Crystal & Symmetry & Case & Theory & Result \\
\hline
ZrNiSi2 & Pmn21 & -0.8% biaxial strain in the (001) plane & MACE-MPA-0 (machine-learned potential) & total energy per atom referenced to zero strain 1.501 meV atom⁻¹; direction-averaged in-plane stress σ$_{ip}$ (positive for tension) -2.112 GPa \\
wurtzite zinc sulfide & P6$_3$mc & uniaxial strain ∥ [11$\bar{2}$0]: +1.6% & PBEsol & total energy per atom referenced to zero strain 1.316 meV atom⁻¹; uniaxial stress (tension positive) 1.459 GPa \\
ordered W$_{0.5}$Mo$_{0.5}$S$_2$ & - & atomically thin sheet, in-plane strain: +1.5%, biaxial & GFN1-xTB (tight binding) & total energy per atom referenced to zero strain 5.108 meV atom⁻¹; mean in-plane 2D stress (positive = tensile) 1.744 N/m \\
CoNiSi$_2$ (cobalt nickel silicide) & Pmc2$_1$ & (001)-plane biaxial strain: -2.4% & GFN1-xTB (tight binding) & total energy per atom referenced to zero strain 6.912 meV atom⁻¹; direction-averaged in-plane stress σ$_{ip}$ (positive for tension) -3.559 GPa \\